First-principles data

We ran optB88-vdW//rev-vdW-DF2 on H2O2 adsorbate on Ir(111) predosed with 1.9 hfac per square nanometre (1.61 nm² cell, hfac: hexafluoroacetylacetonate) (remark: the same calculation in rev-vdW-DF2 missed its lab check on clean surfaces; an adsorbed state may be short-lived) and found that its binding energy to the surface (negative if bound) is -0.93 eV.

When an O atom (bonded to 4 In; 3.06 Å from the defect) at an O vacancy (charge 0; the missing O was bonded to 2 In, 1 Ga and 1 Zn; nearest metals In at 1.7 Å, In at 1.9 Å, Zn at 2.6 Å, Ga at 3.2 Å and Ga at 3.3 Å) in non-crystalline In–Ga–Zn oxide with [In]:[Ga]:[Zn] = 5:1:3 is calculated with r²SCAN (remark: not checked against measurements; a learned potential made the glass; with the core hole its sign may differ), the initial-state chemical shift of the O 1s binding energy from its mean in the defect-free film is -0.05 eV and the ΔEB(O 1s, initial state) with respect to the same site in the defect-free cell is -0.20 eV.

We ran binary-encounter-Bethe (BEB) theory on G0W0 levels//ωB97X-D3(BJ) on gaseous CS (name: carbon monosulfide) (remark: not checked against measurements) and found that its total electron-impact ionization cross section at 12 eV is 0.0268 Å², its total electron-impact ionization cross section at 15 eV is 0.652 Å², its total electron-impact ionization cross section at 20 eV is 1.89 Å², its total electron-impact ionization cross section at 30 eV is 3.58 Å², its total electron-impact ionization cross section at 50 eV is 4.86 Å² and its total electron-impact ionization cross section at 70 eV is 5.07 Å².

When the reaction Si-Si + H2 → Si-H + H-Si of one molecule with one Si-Si bond in a-SiOₓ (x = 1.5, Si44O66 model) (at one 2.36 Å bond picked for a low transition state and for a low product, with the attacked Si bonded to 2 O and 2 Si, and the leaving Si to 2 O and 2 Si at angles of 100°, 101° and 108° to the bond, in the product) is calculated with r²SCAN+rVV10 (remark: the glass is a bond-switching model), the QTAIM charge of the attacked Si center is 2.09 e, the q_Bader(leaving Si) is 2.28 e, the Bader charge on the attacking H atom of the molecule is -0.68 e and the partial charge (Bader) on the transferred H is -0.65 e.

We ran r²SCAN+rVV10 on the removal of one surface atom as H2O(g) on α-Al2O3(1-102) (initially bare) at a coverage of 1.6 HF/nm² (lateral cell area of 1.22 nm²) (remark: not checked against measurements; an upper bound) and found that its lowest-energy removal cost among the sites examined, any ligands taken off the surface is 2.55 eV.

We ran r²SCAN on an O atom (bonded to 1 In and 2 Ga; 3.74 Å from the defect) at an O vacancy holding one H (charge -1; as H on metal; the missing O was bonded to 1 In and 2 Ga; nearest metals In at 1.8 Å, Ga at 1.8 Å, Ga at 2.4 Å, Ga at 3.2 Å and Ga at 3.3 Å) in amorphous In-Ga-Zn oxide (In:Ga:Zn = 1:4:1) (remark: such values missed their lab check; a learned potential made the glass; metals trap two of the electrons, and in HSE06 such forms are almost never as stable as charge +1) and found that its ¹⁷O quadrupole coupling constant (C_Q) is 5.00 MHz and its electric field gradient asymmetry parameter is 0.23.

When zirconium on the aluminum site complexed with beryllium on the aluminum site in w-aluminium nitride (charge +1, spin 1/2, about C1 symmetry, nucleus: N with 4 Al at 1.89 to 1.90 Å, 2.87 Å from the atom with the most spin) is calculated with HSE06, the a_iso(¹⁴N) is 3.82 MHz, the ¹⁴N anisotropic hyperfine constant b (A∥ = a + 2b) is 2.62 MHz, the ¹⁴N NQCC is 0.18 MHz, the asymmetry parameter η is 0.57, the net unpaired spin inside the atomic Voronoi polyhedron is 0.045 electrons and the local s-channel spin population (PAW-sphere projection) is 0.002 electrons.

When Zn-Ge codoped zincblende AlN with 4.17% and 4.17% of the cations replaced, respectively (σ = 0, single SQS configuration, Al44Zn2Ge2N48) is calculated with r²SCAN (remark: not checked against measurements), the a lattice parameter is 4.382 Å.

When the first transition state in the aqueous oxidation of the Si-Ge bond of Si(OH)3-GeH3 (a cluster model of SiGe) by H2O2 with F⁻ (3 further explicit waters, etchant at 1 mol/L, its parts already together, multistep oxidation; at this point: Si-F forms) is calculated with B3LYP-D4/C-PCM, the internuclear distance of the scissile Si–Ge bond to the leaving group is 2.376 Å, the magnitude of the imaginary frequency ν‡ is 129 1/cm, the length of the partially formed Si-F bond is 2.253 Å and the ∠(forming bond, bond to LG) is 78 deg.

When an O atom (in C2H6GaO3; bonded to O and Ga; accepting an H bond from O) of the adsorbed product of the step O-GaMe2* + O3 → O-GaMe(OOOMe)* (earlier: GaMe3 binds at O-H and loses Me as CH4) on α-cristobalite SiO2(101) slab with single (Q3) silanols at a coverage of 4.9 nm⁻² (0.61 nm⁻² coverage) is calculated with HSE06 ΔSCF on r²SCAN+rVV10 geometries (remark: its lab check passed, but had no case like this; the product may have lower forms), the O 1s binding energy (referenced to the vacuum level of the adsorbate-free surface, calibrated to one measured line) is 537.87 eV and the O 1s relative binding energy (substrate line set to zero) is -0.08 eV.

We ran rev-vdW-DF2 on the NiSi(010) surface step SiFI3(ad) → SiI3(ad) + F(ad) (Ni/Si-terminated, cell edges b < a < c) (remark: this method missed its lab check; it probably has a faster way to split; only an estimate, as no saddle converged; a reactant or product has no intact minimum) and found that its apparent activation barrier, referenced to the gas-phase reactant is -1.13 eV.

When the gas-phase dissociative ionization e⁻ + Nb(NMe2) → Nb + NMe2⁺ (rearranged) + 2 e⁻ is calculated with r²SCAN-D4//ωB97X-D3(BJ) (remark: not checked against measurements), the thermochemical threshold Eth(0 K) is 9.33 eV.

When a vacant oxygen site complexed with scandium on the hafnium site in monoclinic hafnium dioxide (space group P21/c, no. 14) (O site type: 3 × Hf at mean 2.08 Å, spin polarization 1 μB at q = 0 and 0 μB at q = -1, metastable minimum used for q = -1) is calculated with r²SCAN (remark: such values missed their lab check), the Franck–Condon shift dFC in charge state 0, from the geometry of charge state -1 is 0.93 eV, the Huang–Rhys factor in charge state 0, starting from the geometry of charge state -1 is 26, the effective harmonic phonon energy of the q = 0 potential energy curve in the 0/-1 configuration coordinate diagram is 29 meV, the Franck–Condon shift dFC in charge state -1, from the geometry of charge state 0 is 0.85 eV, the Huang–Rhys factor in charge state -1, starting from the geometry of charge state 0 is 24 and the effective harmonic phonon energy of the q = -1 potential energy curve in the 0/-1 configuration coordinate diagram is 27 meV.

When a C atom (bonded to 3 H and O) of intact adsorbed MeOH on amorphous Ta2O5 with 4.7 OH groups/nm² (0.79 nm⁻² coverage) is calculated with HSE06 ΔSCF on r²SCAN+rVV10 geometries (remark: not checked against measurements; one small patch, and a learned potential made the glass; the surface is metastable, as it has a lower form), the C 1s ΔBE vs. C bonded to 3 H and O in MeOH gas is -0.84 eV.

We ran r²SCAN with HSE06 band edges on interstitial Ag in B4C (space group Cm) (remark: a lower state may be missing; less sure for a partly filled d or f shell; a charge may not be stable; the host's gap may be too narrow; the guest may have taken a host atom's site) and found that its charge-state transition level (-/2-) referenced to the VBM is 3.35 eV, its charge-state transition level (-/2-) under the CBM is 0.45 eV, its charge-state transition level (2-/3-) referenced to the VBM is 3.35 eV and its charge-state transition level (2-/3-) under the CBM is 0.45 eV.

We ran B3LYP-D4/C-PCM on the second transition state in the aqueous cleavage of the Si-Si bond of SiF3-SiH2PH2 (a cluster model of phosphorus-doped silicon) by HF (3 further explicit waters, etchant at 1 mol/L, associative path; at this point: Si-Si breaks and H transfer) and found that its distance between the central Si and the leaving Si is 3.101 Å and its magnitude of the imaginary frequency ν‡ is 162 1/cm.